Relaxed structures from a DFT study of P on C's site next to Ti on Si's site in SiC (P63mc); 4H polytype

They can include metastable forms, forms that only their symmetry keeps from distorting, and reference structures, such as a clean host or a free molecule. Many lattices were held, and may come from another functional. Learned potentials proposed many of the starting structures, and made any amorphous part.

A supercell with the defect (47 C, 1 P, 47 Si and 1 Ti atoms, charge +1), relaxed in r2SCAN:
96
Lattice="9.2337 5.3311 0 -9.2337 5.3311 0 0 5.3311 10.0772" pbc="T T T"
Si 1.538 7.997 -0.001
P -1.537 2.667 1.667
C 1.593 2.666 1.885
C -6.153 5.328 1.886
C 3.076 5.328 1.885
C 6.133 5.283 1.892
C -3.105 5.379 1.892
C 0.028 5.38 1.892
C -4.614 7.995 1.892
C -1.538 8 1.893
C 1.538 7.996 1.892
C 4.564 7.998 1.884
C 0.024 10.614 1.892
Si -4.622 4.444 2.521
Si 1.547 4.444 2.521
Si 4.596 4.418 2.521
Si -6.124 7.099 2.519
Si -3.083 7.141 2.531
Si 0.008 7.142 2.531
Si 3.049 7.099 2.519
Si 1.563 9.749 2.522
Si -1.537 9.764 2.533
Si 0.166 1.684 2.555
Si -1.537 4.632 2.559
Si 5.993 7.015 2.555
C 1.543 4.439 4.409
C -1.537 4.463 4.424
C -6.152 7.101 4.409
C -3.073 7.116 4.438
C -0.001 7.116 4.437
C 3.078 7.101 4.408
C 6.139 7.102 4.418
C -4.62 9.769 4.414
C -1.537 9.771 4.438
C 1.546 9.769 4.414
C 4.616 9.769 4.409
C 0.021 12.432 4.418
Si -3.092 5.331 5.036
Si 0.016 5.332 5.036
Si 3.078 5.33 5.038
Si -7.681 7.998 5.041
Si -4.627 7.995 5.033
Si 1.552 7.995 5.033
Si 4.606 7.998 5.041
Si 7.696 7.998 5.01
Si -3.086 10.662 5.037
Si 0.011 10.662 5.036
Si 3.08 10.661 5.039
Si -1.537 7.998 5.075
C 0.022 5.313 6.91
C -4.644 7.99 6.911
C 1.568 7.99 6.91
C 4.615 7.997 6.919
C 6.134 10.643 6.91
C -6.156 10.662 6.925
C -3.086 10.688 6.911
C 0.009 10.688 6.91
C 3.079 10.663 6.926
C -1.538 13.328 6.906
C 1.542 13.329 6.92
C -1.538 7.996 7.048
Si -1.539 6.101 7.523
Si -3.182 8.945 7.526
Si 0.106 8.946 7.526
Si 1.544 6.219 7.557
Si -6.174 8.891 7.561
Si 3.096 8.891 7.561
Si 6.15 8.868 7.554
Si 4.611 11.55 7.558
Si -4.63 11.566 7.559
Si -1.539 11.558 7.551
Si 1.552 11.566 7.559
Si 0.005 14.199 7.554
C -1.539 6.02 9.398
Ti -1.538 7.996 9.351
C 6.146 8.855 9.447
C -3.248 8.985 9.402
C 0.173 8.987 9.401
C -4.637 11.574 9.45
C -1.539 11.551 9.447
C 1.56 11.577 9.45
C 0.009 14.188 9.448
C 1.534 6.223 9.451
C -6.185 8.892 9.452
C 3.109 8.892 9.451
C 4.621 11.553 9.451
Si 1.584 8 10.071
Si 4.618 7.997 10.076
Si 6.137 10.62 10.072
Si -6.156 10.663 10.072
Si -3.101 10.702 10.072
Si 0.025 10.704 10.072
Si 3.081 10.663 10.071
Si -1.538 13.327 10.072
Si 4.574 13.331 10.072
Si 0.02 15.952 10.072

A supercell with the defect (47 C, 1 P, 47 Si and 1 Ti atoms, charge +1), relaxed in HSE06:
96
Lattice="9.2337 5.3311 0 -9.2337 5.3311 0 0 5.3311 10.0772" pbc="T T T"
P -1.537 2.667 1.664
C 1.593 2.666 1.885
C -6.153 5.328 1.886
C 3.076 5.328 1.885
C 6.133 5.282 1.892
C -3.105 5.379 1.893
C 0.028 5.381 1.893
C -4.614 7.995 1.892
C -1.538 8 1.894
C 1.537 7.996 1.892
C 4.564 7.998 1.884
C 0.024 10.613 1.892
Si -4.622 4.444 2.522
Si 1.547 4.444 2.521
Si 4.595 4.418 2.521
Si -6.123 7.099 2.519
Si -3.083 7.142 2.532
Si 0.008 7.142 2.531
Si 3.049 7.099 2.518
Si 1.563 9.749 2.522
Si -1.537 9.764 2.534
Si 0.167 1.683 2.556
Si -1.537 4.633 2.559
Si 5.992 7.014 2.555
C 1.544 4.438 4.409
C -1.537 4.463 4.424
C -6.152 7.101 4.409
C -3.072 7.116 4.438
C -0.002 7.116 4.438
C 3.078 7.1 4.408
C 6.14 7.102 4.418
C -4.62 9.769 4.414
C -1.537 9.77 4.44
C 1.546 9.769 4.414
C 4.616 9.769 4.409
C 0.02 12.433 4.418
Si -3.092 5.331 5.036
Si 0.017 5.331 5.036
Si 3.078 5.329 5.038
Si -7.681 7.998 5.041
Si -4.627 7.995 5.032
Si 1.552 7.995 5.032
Si 4.606 7.998 5.041
Si 7.696 7.998 5.009
Si -3.086 10.663 5.036
Si 0.011 10.662 5.036
Si 3.08 10.661 5.039
Si -1.538 7.998 5.077
C 0.023 5.313 6.91
C -4.645 7.989 6.91
C 1.568 7.989 6.91
C 4.615 7.997 6.92
C 6.133 10.643 6.909
C -6.156 10.662 6.926
C -3.086 10.688 6.91
C 0.009 10.689 6.91
C 3.079 10.662 6.926
C -1.539 13.328 6.906
C 1.542 13.329 6.92
C -1.538 7.996 7.051
Si -1.539 6.1 7.522
Si -3.183 8.946 7.525
Si 0.107 8.946 7.524
Si 1.544 6.219 7.558
Si -6.174 8.891 7.561
Si 3.095 8.891 7.561
Si 6.15 8.868 7.554
Si 4.611 11.549 7.558
Si -4.63 11.565 7.559
Si -1.539 11.559 7.551
Si 1.552 11.566 7.559
Si 0.005 14.199 7.554
Ti -1.538 7.996 9.346
C -1.539 6.026 9.398
C 6.146 8.857 9.447
C -3.243 8.983 9.401
C 0.168 8.984 9.4
C -4.636 11.574 9.45
C -1.538 11.552 9.448
C 1.559 11.576 9.45
C 0.009 14.189 9.448
C 1.535 6.222 9.451
C -6.184 8.892 9.452
C 3.108 8.892 9.451
C 4.621 11.553 9.451
Si 1.584 7.999 10.071
Si 4.618 7.997 10.076
Si 6.137 10.621 10.073
Si -6.156 10.663 10.071
Si -3.101 10.703 10.073
Si 0.025 10.704 10.073
Si 3.08 10.663 10.07
Si -1.538 13.328 10.073
Si 1.538 13.329 10.076
Si 4.574 13.33 10.071
Si 0.02 15.953 10.073

A supercell with the defect (47 C, 1 P, 47 Si and 1 Ti atoms, charge +1), relaxed in PBEsol:
96
Lattice="9.2337 5.3311 0 -9.2337 5.3311 0 0 5.3311 10.0772" pbc="T T T"
Si -4.616 7.996 0.001
Si 1.538 7.997 0.001
P -1.536 2.668 1.627
C 1.592 2.668 1.885
C -6.153 5.328 1.887
C 3.077 5.328 1.886
C 6.135 5.282 1.893
C -3.105 5.378 1.893
C 0.029 5.38 1.893
C -4.614 7.995 1.893
C -1.539 8 1.894
C 1.537 7.996 1.893
C 4.565 7.999 1.885
C 0.022 10.614 1.893
Si -4.622 4.444 2.521
Si 1.547 4.444 2.521
Si 4.595 4.419 2.522
Si -6.125 7.099 2.52
Si -3.082 7.141 2.533
Si 0.007 7.142 2.533
Si 3.05 7.099 2.519
Si 1.563 9.75 2.523
Si -1.537 9.764 2.535
Si 0.16 1.687 2.554
Si -1.537 4.625 2.558
Si 5.999 7.018 2.553
C 1.544 4.438 4.409
C -1.537 4.461 4.424
C -6.153 7.101 4.409
C -3.072 7.116 4.439
C -0.002 7.116 4.439
C 3.079 7.1 4.408
C 6.142 7.104 4.417
C -4.619 9.77 4.415
C -1.537 9.769 4.44
C 1.546 9.769 4.415
C 4.615 9.769 4.409
C 0.018 12.434 4.417
Si -3.092 5.331 5.035
Si 0.017 5.331 5.035
Si 3.079 5.33 5.039
Si -7.682 7.999 5.041
Si -4.627 7.995 5.032
Si 1.552 7.995 5.032
Si 4.607 7.998 5.041
Si 7.696 7.998 5.011
Si -3.085 10.664 5.036
Si 0.01 10.663 5.035
Si 3.08 10.661 5.04
Si -1.538 7.998 5.079
C 0.025 5.312 6.91
C -4.646 7.988 6.911
C 1.569 7.988 6.91
C 4.615 7.997 6.92
C 6.131 10.643 6.909
C -6.155 10.662 6.926
C -3.085 10.691 6.911
C 0.007 10.691 6.91
C 3.078 10.662 6.927
C -1.539 13.329 6.907
C 1.541 13.329 6.92
C -1.539 7.996 7.05
Si -1.54 6.098 7.521
Si -3.184 8.947 7.525
Si 0.108 8.948 7.525
Si 1.545 6.218 7.559
Si -6.174 8.891 7.563
Si 3.095 8.891 7.563
Si 6.15 8.868 7.555
Si 4.61 11.549 7.56
Si -4.63 11.566 7.561
Si -1.539 11.56 7.553
Si 1.551 11.566 7.561
Si 0.004 14.199 7.556
Ti -1.538 7.996 9.313
C -1.539 6.024 9.401
C 6.146 8.856 9.448
C -3.243 8.983 9.405
C 0.168 8.985 9.404
C -1.538 11.553 9.449
C 0.009 14.189 9.449
C 1.535 6.222 9.452
C -6.184 8.892 9.453
C 3.107 8.891 9.452
C -4.636 11.573 9.451
C 1.559 11.576 9.451
C 4.62 11.552 9.452
Si 1.583 7.997 10.073
Si 6.135 10.622 10.075
Si -6.155 10.662 10.072
Si -3.099 10.703 10.075
Si 0.023 10.705 10.075
Si 3.079 10.662 10.071
Si -1.538 13.329 10.074
Si 4.575 13.328 10.073
Si 0.021 15.954 10.075

A supercell with the defect (47 C, 1 P, 47 Si and 1 Ti atoms, charge +1), relaxed in RPBE:
96
Lattice="9.2337 5.3311 0 -9.2337 5.3311 0 0 5.3311 10.0772" pbc="T T T"
Si 4.618 2.666 0
Si 1.538 7.997 0.001
P -1.536 2.667 1.647
C 1.592 2.668 1.885
C -6.153 5.328 1.886
C 3.077 5.328 1.885
C 6.134 5.282 1.893
C -3.106 5.378 1.893
C 0.03 5.38 1.893
C -4.614 7.995 1.893
C -1.539 8 1.894
C 1.537 7.995 1.893
C 4.565 7.999 1.884
C 0.023 10.613 1.893
Si -4.622 4.444 2.522
Si 1.547 4.444 2.521
Si 4.595 4.419 2.523
Si -6.124 7.099 2.52
Si -3.082 7.141 2.533
Si 0.007 7.142 2.533
Si 3.05 7.099 2.519
Si 1.563 9.749 2.523
Si -1.537 9.764 2.535
Si 0.164 1.685 2.556
Si -1.537 4.628 2.559
Si 5.996 7.017 2.555
C 1.544 4.438 4.409
C -1.537 4.462 4.425
C -6.153 7.101 4.409
C -3.072 7.116 4.438
C -0.002 7.116 4.438
C 3.079 7.1 4.408
C 6.141 7.104 4.418
C -4.62 9.77 4.415
C -1.537 9.77 4.439
C 1.546 9.769 4.415
C 4.615 9.769 4.409
C 0.019 12.434 4.418
Si -3.092 5.331 5.035
Si 0.017 5.331 5.034
Si 3.078 5.33 5.039
Si -7.681 7.999 5.041
Si -4.627 7.995 5.031
Si 1.552 7.995 5.031
Si 4.606 7.998 5.041
Si 7.696 7.998 5.01
Si -3.085 10.663 5.035
Si 0.01 10.663 5.035
Si 3.08 10.661 5.039
Si -1.538 7.998 5.078
C 0.025 5.312 6.91
C -4.646 7.988 6.91
C 1.57 7.988 6.91
C 4.615 7.997 6.92
C 6.131 10.643 6.909
C -6.155 10.662 6.926
C -3.085 10.691 6.911
C 0.007 10.691 6.91
C 3.078 10.662 6.927
C -1.539 13.329 6.906
C 1.541 13.329 6.92
C -1.539 7.996 7.045
Si -1.539 6.099 7.52
Si -3.184 8.946 7.523
Si 0.107 8.947 7.523
Si 1.545 6.218 7.559
Si -6.174 8.891 7.563
Si 3.095 8.891 7.563
Si 6.15 8.868 7.555
Si 4.61 11.549 7.559
Si -4.63 11.565 7.56
Si -1.539 11.56 7.553
Si 1.551 11.566 7.56
Si 0.004 14.2 7.555
Ti -1.538 7.996 9.331
C -1.539 6.019 9.4
C 6.146 8.855 9.448
C -3.248 8.986 9.404
C 0.174 8.988 9.403
C -1.538 11.552 9.448
C 0.009 14.187 9.448
C 1.534 6.222 9.452
C -6.185 8.892 9.452
C 3.109 8.892 9.451
C -4.637 11.574 9.45
C 1.56 11.577 9.45
C 4.621 11.553 9.452
Si 1.585 7.998 10.072
Si 6.135 10.62 10.074
Si -6.156 10.663 10.072
Si -3.1 10.704 10.074
Si 0.024 10.706 10.074
Si 3.08 10.663 10.071
Si -1.538 13.328 10.073
Si 4.573 13.329 10.073
Si 0.021 15.952 10.074
